We ran r2SCAN ΔSCF on r2SCAN+rVV10 geometries on a surface Al atom (bonded to 3 O, and to Cl of the adsorbate; 0.3 Å above the adsorbate-free surface's top heavy atom) beside reacted SiMeCl3 (split into CH3Cl2Si (on Al and O) and Cl (on Al)) on clean (0001)-oriented α-Al2O3 surface (coverage 0.73 per nm²) (remark: its lab check passed, but had no case like this; other products may be lower) and found that its core-level Al 2p3/2 binding-energy shift (relative to the substrate's own line) is 0.17 eV, its initial-state part of the Al 2p3/2 shift (relative to the substrate's own line) is -0.13 eV and its final-state (screening) part of the Al 2p3/2 shift (relative to the substrate's own line) is 0.30 eV.
We ran PBEsol ΔSCF on r2SCAN+rVV10 geometries on a surface Al atom (bonded to 3 N, and to N of the adsorbate; level with the adsorbate-free surface's top heavy atom) beside intact adsorbed pyridine on bare AlN(10-10) (coverage 1.08 per nm²) (remark: its lab check passed, but had no case like this) and found that its core-level Al 2p3/2 binding-energy shift (relative to the substrate's own line) is 0.39 eV.
We ran RPBE ΔSCF on r2SCAN+rVV10 geometries on a surface Al atom (bonded to 8 Ni and 6 Al, and to N of the adsorbate; 2.0 Å below the adsorbate-free surface's top heavy atom) beside adsorbed atomic N on bare, unpassivated (110) NiAl (coverage 1.08 per nm²) (remark: its lab check passed, but had no case like this; a bond of the surface opens) and found that its core-level Al 2p3/2 binding-energy shift (relative to the substrate's own line) is 0.40 eV.
When a surface Al atom (bonded to 6 Ru and 4 Al, and to Cl of the adsorbate; level with the adsorbate-free surface's top heavy atom) beside reacted AlMeCl2 (split into CH3AlCl (on Ru) and Cl (on Al and Ru)) on bare RuAl(110) (coverage 1.00 per nm²) is calculated with r2SCAN ΔSCF on r2SCAN+rVV10 geometries (remark: its lab check passed, but had no case like this; other products may be lower), the core-level Al 2p3/2 binding-energy shift (relative to the substrate's own line) is 0.82 eV, the initial-state part of the Al 2p3/2 shift (relative to the substrate's own line) is 0.88 eV and the final-state (screening) part of the Al 2p3/2 shift (relative to the substrate's own line) is -0.06 eV.